Ag2Au2SnSb (P4mm)
functional: r2SCAN
V/N: 21 Å³/atom

NiAl5 intermetallic (C2/m)
functional: r2SCAN
V/N: 15 Å³/atom

cesium cobalt rhodium sulfide (Cs2CoRhS4) (Imm2)
functional: PET-OMat-S (machine-learned potential)
remark: doubtful: it relaxed to a cell whose proportions differ from the given one's by over 8%
V/N: 29 Å³/atom

Hg2Cd3S4Se (R3m), (0001) in-plane biaxial strain of +2%
functional: Stillinger-Weber (force field)
V/N: 26 Å³/atom

Ni2CuAgC8N8 (Amm2)
functional: PET-OMat-S+D3(BJ) (machine-learned potential)
V/N: 16 Å³/atom

CdHg4SeTe4 (R3m), (11-20) in-plane biaxial strain of +4.5%
functional: r²SCAN+D3(BJ)
V/N: 35 Å³/atom

Sb2Ga2AlN5 (R3m)
functional: r2SCAN
V/N: 15 Å³/atom

YCdCu intermetallic (I4mm)
functional: r²SCAN-L
V/N: 21 Å³/atom